Computed values

One impact of a neutral 15 eV Ar atom on reconstructed adsorbate-free β-Si3N4(0001) (incident along the normal, on a line that passes 1.78 Å from N 0.8 Å below the top and 0.46 Å from Si 1.9 Å below the top, slab at 0 K, at the moment of the greatest force on the projectile) was studied in PBEsol on r2SCAN geometries (remark: not checked against measurements; one trajectory, not a mean), where its potential energy change ΔE_pot from the resting slab and far-off projectile equals 8.76 eV.
the intermediate in the aqueous oxidation of the Si-Si bond of SiH2-Si on an edge of a ten-atom cage cut from silicon and capped with H, as on a (100) face (a cluster model of silicon) by H2O2 with NH3 (3 further explicit waters, etchant at 1 mol/L, its parts already together, multistep oxidation; at this point: adduct) was studied in B3LYP-D4/C-PCM, where its internuclear distance of the scissile Si–Si bond to the leaving group equals 2.366 angstrom, its d(Si–O) of the new bond equals 1.950 angstrom and its ∠(new bond, bond to LG) equals 85 °.
Within ωB97X-D3(BJ), gaseous Co(OAc)3⁺ (doublet, cation of: tris(acetato)cobalt) is found to have a Hirshfeld charge q(Co) of 0.50 e, a Hirshfeld charge on each acetato ligand of 0.17 e, a spin population (Hirshfeld) of the cobalt atom of 1.09 and a Hirshfeld spin population on each acetato ligand of -0.03.
Within r2SCAN+rVV10, CuBiP2Se6 monolayer, CuInP2S6 structure type (in a form with no polar shift, on the polar form's lattice) (remark: not checked against measurements) is found to have a total energy minus that of the polar form of 108.17 meV per 10-atom cell.
The (5 -1 1) face of nickel (Fm-3m, #225) (unreconstructed, vicinal to (100)) was studied in RPBE on rescaled PBEsol geometries (remark: not checked against measurements), where its WF equals 4.5 eV.
an N-vacancy–2F complex near the interface of a Si3N4 overlayer on the polar GaN faces (1.4 Å into the amorphous Si3N4 from interface 2, the N face, (000-1), of GaN against Si3N4) was studied in TASK (remark: one site in one model; the same calculation in HSE06 missed its lab check), where its Fermi level position above the GaN VBM where the stable charge state changes between +1 and -1 equals 2.07 eV.
Within r2SCAN + Kubo-Greenwood on PBEsol geometries, amorphous-phase Ta54Si36N10 (melt-quenched, atoms at rest) (remark: this method missed its lab check on glasses; quenched so fast that a real film may be bonded otherwise; a learned potential made the glass) is found to have a residual resistivity of 185 μΩ-cm.
Substitutional cadmium in diamond (carbon) (charge 0, spin 1, about C3v symmetry, nucleus: C with 4 C at 1.48 to 1.56 Å, 1.48 Å from the atom with the most spin, mean of 3 alike) was studied in r2SCAN on HSE06 geometries (remark: in a test radical the isotropic part was over 25% off the all-electron value), where its isotropic ¹³C hyperfine coupling constant equals -8.76 MHz and its anisotropic ¹³C HFC A_aniso (A∥ = A_iso + 2A_aniso) equals 0.67 MHz.
a chromium adatom on tantalum (110) was studied in r2SCAN+rVV10, where its adatom–Ta bond length (shortest) at the most stable site equals 2.67 angstrom, its height above the topmost atom of the clean surface at the most stable adsorption site equals 2.05 angstrom, its Bader charge in the most favourable adsorption site equals 0.05 e and its absolute Hirshfeld spin moment of the adatom at its most stable site equals 4.02 Bohr magnetons.
SiH2Cl2* dissociation into SiH2Cl* and Cl* on Si-terminated Mo3Si(110) with 7.4 preadsorbed Br atoms per nm² (1.35 nm² cell) was studied in harmonic transition-state theory on rev-vdW-DF2 (remark: this method missed its lab check on clean surfaces' barriers), where its log₁₀ of the forward rate constant kf (s⁻¹) at 200 °C equals -12.2, its log₁₀ of the forward rate constant kf (s⁻¹) at 300 °C equals -8.2, its log₁₀ of the forward rate constant kf (s⁻¹) at 400 °C equals -5.3, its log₁₀(k_−1/s⁻¹), reverse step, per site with θ = 1 for each reacting adsorbate, T = 300 °C equals 4.5 and its log10 of the reactive sticking probability at 300 °C, assuming no blocking by the layer equals -21.8.
the gas-phase dissociative electron attachment e⁻ + Hf(NHMe)(NMe2)3 → Hf(NMe2)3 + NHMe⁻ was studied in PBE0-D3(BJ)//ωB97X-D3(BJ) (remark: not checked against measurements), where its 0 K thermochemical threshold energy equals 3.88 eV.
Within r2SCAN+rVV10//rev-vdW-DF2, CH3CH(CH3)OH* dissociation to CH3C(CH3)OH* + H* on CH2CHCH2/Ru(0001) with 2.9 CH2CHCH2 species/nm² (1.02 nm² cell) (remark: the same calculation in rev-vdW-DF2 missed its lab check on clean surfaces' barriers; any barrier to entering the layer is left out) is found to have a transition-state energy relative to the gas-phase reactant of 0.11 eV.
Within PBEsol ΔSCF on r2SCAN+rVV10 geometries, a Si atom (in H5Si2; bonded to 2 H and Si, and to O of the surface) of reacted Si2H6 (split into H5Si2 (on O) and H (on Ga)) on clean (010) surface of β-Ga2O3 (coverage 0.73 per nm²) (remark: not checked against measurements; the surface is metastable, as it has a lower form; other products may be lower) is found to have a Si 2p3/2 binding energy shift relative to Si bonded to 3 H and Si in gas-phase Si2H6 of 0.43 eV.
Within DFT-r2SCAN, an O atom (bonded to 1 In and 4 Zn; 2.87 Å from the defect) at interstitial H (charge +1; as a hydroxyl; nearest metals Zn at 2.2 Å, Zn at 2.3 Å, Zn at 2.5 Å, Zn at 2.8 Å and Zn at 2.9 Å) in amorphous In-Zn mixed oxide with a molar In-to-Zn ratio of 1:5 (remark: such values missed their lab check; a learned potential made the glass) is found to have an oxygen-17 quadrupolar coupling C_Q of -2.54 MHz and a quadrupolar asymmetry of 0.41.
Sc on Zn's site in zinc-blende ZnS (F-43m) (in its lowest form at each charge) was studied in DFT-HSE06 (remark: not checked against measurements), where its (+1/0) charge transition level above the VBM at -1.5% hydrostatic volume change equals 3.033 eV, its (+1/0) charge transition level above the VBM at +1.5% hydrostatic volume change equals 3.045 eV, its Ev-referenced +1/0 charge-state transition energy at -2% biaxial strain in the (001) plane, most favourable orientation equals 2.939 eV, its Ev-referenced +1/0 charge-state transition energy at +2% biaxial strain in the (001) plane, most favourable orientation equals 2.923 eV, its (+1/0) charge transition level above the VBM at -1% strain under uniaxial stress along [110], most favorable defect orientation equals 2.987 eV and its (+1/0) charge transition level above the VBM at +1% strain under uniaxial stress along [110], most favorable defect orientation equals 3.010 eV.
A Si dangling bond (backed by three Si, a centre of the Pb family) with added S near the interface of model 3 of the SiO2/Si(001) interface (0.9 Å into the Si from interface 1) was studied in HISS (remark: one site in one model; shallow levels aren't counted; a lower structure may be missing; the passivant also bonds to other atoms; its rebonding leaves an atom further out short of a bond), where its stable defect charge at EF − EV = 0, with EV that of Si equals 1 e and its charge state of lowest formation energy at the Si conduction band minimum equals 0.00 e.